Calculated properties

* low-cristobalite SiO2(101) with 4.9 single silanol groups per square nanometre, reaction O-Hf(NEtMe)3* + AcOH → O-Hf(NEtMe)2(OAc)* + HNEtMe (co-reactant's ligand exchange; following O-H* + Hf(NEtMe)4 → O-Hf(NEtMe)3* + HNEtMe; the grafted Hf is bonded to one O and one OH of the surface), periodic surface cell, 1.63 nm²: ωB97M-V//r2SCAN+rVV10 (remark: r2SCAN+rVV10 missed its lab check on barriers; a higher saddle may lie on the way; the saddle may be that of another motion) activation barrier (from the adsorbed state) 0.65 eV, transition-state energy (relative to the separated reactants) -0.20 eV
* Si(001)-(2×1)-H surface with SB steps (unrebonded), reaction Si3H8(g) + H* → SiH3* + Si2H6(g) (exchange with a surface group; the molecule's Si atom gives one of its own H atoms to the leaving group, and takes the surface's) at a surface Si atom at a step's edge, periodic surface cell, 4.73 nm²: RPBE//r2SCAN+rVV10 (remark: not checked against measurements) activation barrier (from the adsorbed state) 1.67 eV, transition-state energy (relative to the separated reactants) 2.04 eV, reverse barrier (from the adsorbed products) 1.60 eV, overall barrier (largest rise from any state to a later one, desorption included) 2.04 eV